First-principles data

Task: estimate the r²SCAN ΔSCF on r²SCAN+rVV10 geometries result for a surface Ir atom (bonded to O and 9 Ir, and to C of the adsorbate; 1.0 Å below the adsorbate-free surface's top heavy atom) beside intact adsorbed CoCp(CO)2 on O-covered Ir(111) (0.25 ML, fcc sites, 2×2) (surface concentration Γ = 0.98 nm⁻²) (remark: its lab check passed, but had no case like this; at best metastable, as a reacted form is lower; a bond of the surface opens).
Answer: core-level Ir 4f7/2 binding energy (from the Fermi level, calibrated to one measured line) 61.07 eV, core-level Ir 4f7/2 binding-energy shift (relative to the substrate's own line) 0.26 eV, initial-state part of the Ir 4f7/2 shift (relative to the substrate's own line) 0.08 eV and final-state (screening) part of the Ir 4f7/2 shift (relative to the substrate's own line) 0.18 eV